At the PET-MAD-S 1.6 (machine-learned potential) level, Fe₄Mo₃NbTi₄ (space group P2/m, monoclinic) (at 4 GPa) shows a volume of 14.2 Å³/atom. According to DFT-HSE06, Au₃PSe₄ (space group Pmn2₁, orthorhombic) has a calculated band gap of 1.15 eV. At the DFT-r2SCAN level, Rh₃TaB (space group Pm-3m, cubic) (on the lattice of HfRh3B) shows a density of states within about 0.2 eV of the Fermi level of 1.319 states/eV per atom, a shear modulus (Hill average) of 28.56 GPa, a Young's modulus (Hill average) of 82.44 GPa, an elastic constant C11 of 382.7 GPa, an elastic constant C12 of 171.3 GPa and an elastic constant C44 of 6.75 GPa. According to DFT-PBEsol, PtAl₂ (space group Cmc2₁, orthorhombic) (remark: doubtful) has a reflectance at 589 nm of 55.35 %, a refractive index at 589 nm of 2.580, an extinction coefficient at 589 nm of 3.209, a refractive index at 193 nm of 1.429 and an extinction coefficient at 193 nm of 2.173. According to GLLB-SC, WMoZrO₈ (space group Cm, monoclinic) (+1.5% uniaxial strain along [010], other dimensions held) has a mean electron mass of 1.22 m_e. At the DFT-r2SCAN level, Ni₂GeSi (space group P2₁/m, monoclinic) (+2% biaxial strain in the (001) plane) shows a density of states within about 0.2 eV of the Fermi level of 0.254 states/eV per atom, an energy relative to the unstrained cell of 8.660 meV/atom and a mean in-plane stress, positive in tension of 5.392 GPa. According to DFT (LDA), TiCuNS (space group R-3m, rhombohedral) (at 16 GPa) has a density of states within about 0.2 eV of the Fermi level of 0.098 states/eV per atom. According to SG4, WAlN₃ (space group Pmc2₁, orthorhombic) has a median energy of the optical transitions of 4.887 eV. According to vdW-DF2, MnSr₃O (space group Pm-3m, cubic) has a bulk modulus of 34 GPa. According to DFT-r2SCAN, Mg₂Fr₄Se₃O (space group Cm, monoclinic) has a hole mass (harmonic mean over directions) of 2.842 m_e. According to DFT-HSE06, InMnVF6 (space group P312) (-1.2% uniaxial strain along [11-20]) has a largest spin moment on one atom of 4.645 μB. According to PET-OMat-S (machine-learned potential), Al₆AgCoRu₂ (space group Amm2, orthorhombic) (remark: without LO-TO splitting) has a top optical phonon of 407 cm-1. According to DFT (LDA), InMg₂N (space group R-3m, rhombohedral) has a volume of 16.4 Å³/atom. At the DFT-PBEsol level, a two-dimensional structure of Mo₂S₂SeTe (+1.6% biaxial strain in its plane) (remark: doubtful) shows an electron affinity of 4.42 eV. At the SOGGA level, MnIrCoSn (space group F-43m) shows an energy of formation of -0.16 eV/atom. According to GFN1-xTB (tight binding), Ge₃SiC₄ (space group P-6m2, hexagonal) (+1% uniaxial strain along [11-20]) (remark: doubtful: it relaxed to a cell whose proportions differ from the given one's by over 8%) has a volume of 18.5 Å³/atom. At the DFT-r2SCAN level, CsTlTaCl6 (space group P3m1) (-1.5% biaxial strain in the (0001) plane) shows a volume of 28.5 Å³/atom. At the MACE-MPA-0 (machine-learned potential) level, FeMn₄Ge (space group Cmmm, orthorhombic) shows a volume of 11.4 Å³/atom. According to DFT-HSE06, ZnMgS₂ (space group P3m1, trigonal) has a calculated smallest direct gap of 3.622 eV and a hole mass (harmonic mean over directions) of 0.536 m_e. At the r2SCAN+rVV10 level, Ga₄Mn₂Sc (space group I4/mmm, tetragonal) shows an energy of formation of -0.41 eV/atom. According to DFT-r2SCAN, Au₇Nb (space group Fm-3m, cubic) (remark: doubtful) has a Poisson's ratio (Hill average) of 0.447, a longitudinal speed of sound in a polycrystal of 3.259 km/s, a transverse speed of sound in a polycrystal of 1.011 km/s and an elastic Debye temperature of 131.6 K. According to MS-PBEl, Pd₂GeO₆ (space group C2/m, monoclinic) has a mean electron mass of 0.99 m_e. According to DFT-HSE06, NaHCl₂ (space group Pnnm, orthorhombic) (+3% uniaxial strain along [010]) has a lattice constant a of 5.817 Å, a lattice constant b of 7.157 Å, a density of 1.813 g/cm³, a mean distance to the nearest neighbour of 1.875 Å, a shortest distance from Cl to its first shell of neighbours of 1.550 Å and a longest distance from Cl to its first shell of neighbours of 1.550 Å. According to DFT-HSE06, Mg2BeCd3Te6 (space group P3m1) (-1.5% biaxial strain in the (0001) plane, other dimensions held) has a calculated smallest direct gap of 2.015 eV, a hole mass (harmonic mean over directions) of 0.346 m_e, an energy relative to the unstrained cell of 4.628 meV/atom and a mean in-plane stress, positive in tension of -1.445 GPa. At the PET-OMat-S (machine-learned potential) level, Zn₂Cd₄S₃Te₃ (space group Cm, monoclinic) (-0.5% biaxial strain in the (001) plane) shows an energy relative to the unstrained cell of 0.418 meV/atom and a mean in-plane stress, positive in tension of -0.455 GPa. According to DFT-r2SCAN, SrAgSn (space group P-6m2) has a density of states within about 0.2 eV of the Fermi level of 0.257 states/eV per atom. According to DFT-r2SCAN, GaInPAs (space group Pmm2, orthorhombic) (+0.8% biaxial strain in the (001) plane) has a volume of 24.4 Å³/atom. At the BEEF-vdW level, Sn₃Ge₃Si₂ (space group R3m, rhombohedral) (remark: doubtful: it includes the strain energy of another functional's geometry) shows an energy of formation of 0.17 eV/atom. According to r2SCAN+D3(BJ), Hf3PtS2Se6 (space group P2/m) (+1% uniaxial strain along [010]) has a volume of 23.7 Å³/atom. According to HSE12, Cu₃KRb₂P₂ (space group R-3m, rhombohedral) has an onset of strong absorption (10 per μm) of 2.793 eV, a reflectance at 589 nm of 21.90 %, a refractive index at 589 nm of 2.759, an extinction coefficient at 589 nm of 0.000, a refractive index at 193 nm of 1.684 and an extinction coefficient at 193 nm of 1.211. At the DFT-HSE06 level, In₂Mg₃P₄ (space group C2/c, monoclinic) (at 6 GPa) shows a lattice constant a of 12.74 Å, a lattice constant b of 8.325 Å, a lattice constant c of 7.003 Å, a density of 3.818 g/cm³, a mean distance to the nearest neighbour of 2.474 Å and a mean distance from the In site to its 4 nearest neighbours of 2.515 Å. According to DFT-PBEsol, Ru₂Cr₂Ti₂ZrHf (space group P-4m2, tetragonal) has a transverse speed of sound in a polycrystal of 2.840 km/s and an elastic Debye temperature of 381.4 K.